DFT results

crystal; symmetry; case; functional; remark; result
zinc telluride; #181; Ge_Zn defect, 1/12 substitution; r²SCAN; -; substitution energy E_sub 1.5 eV
FeTa4Zn; #124; -; GGA-PBEsol; -; bulk modulus B 203 GPa
Pb3S2Se2Sn; #25; As_Se defect (next to 6 Pb), 1/8 substitution; r²SCAN; -; computed E_gap (HOMO-LUMO) 0.000 eV
(100)-oriented ordered Hf0.5Ti0.5S2 surface; #4; d_slab = 17.4 Å; GGA-PBEsol; -; ionization energy 6.0 eV
silver tetracyanoborate; #215; -; AM05; -; "computed width of the largest electronic gap close to EF 4.311 eV; computed E_gap (HOMO-LUMO) 4.311 eV"
(100)-oriented platinum silicide surface; #140; d_slab = 8.2 Å; SevenNet-l3i5 (machine-learned potential); -; surface energy σ 1.2 J m-2
At2Br; #5; -; r2SCAN+rVV10; doubtful: it includes the strain energy of another functional's geometry; ΔEf -0.4 eV/atom
(110)-oriented AgAl3Mn2 surface; #123; d_slab = 7.8 Å; r²SCAN; -; "spin polarization P close to the Fermi level -29.65 %; highest spin moment of any atom 3.805 μB"
Zn2SnGeN4; I-4; Sb substituting for Ge, 1 in 5; HSE; -; "computed width of the largest electronic gap close to EF 1.596 eV; computed E_gap (HOMO-LUMO) 0.000 eV"
FrK2F3; P-3m1; -; r2SCAN+SOC; -; ΔEf -2.8 eV/atom
SnGeSi4; I-4m2; (100) surface, 4.0 Å film, hydrogen-capped; HSE; -; "computed Eg^dir 2.211 eV; surface energy γ relative to the bulk crystal and gas-phase H2 0.160 J m-2"
PdAuO2; P63/mmc; neutral Pd-on-Au antisite, 32-atom cell; GGA-PBEsol; -; density of states within about 0.4 eV of the Fermi energy 0.582 states/eV per atom
CaIn6Pd6; #12; In_Pd^0 defect (site 1 of 2), cell size N_atoms = 26; HSE; -; density of states within about 0.4 eV of the Fermi energy 0.354 states/eV per atom
(001)-oriented Ge6Hf2Ta surface; #21; d_slab = 6.9 Å; HSE; -; E_vac − EF 4.1 eV
ScTa2Ru; Immm; (100) surface, 9.5 Å film; LDA; -; density of states within about 0.2 eV of the Fermi energy 1.066 states/eV per atom
BaIPb; #166; free-standing 2D crystal, 2-layer; r²SCAN; doubtful; E_vac − EF 4.6 eV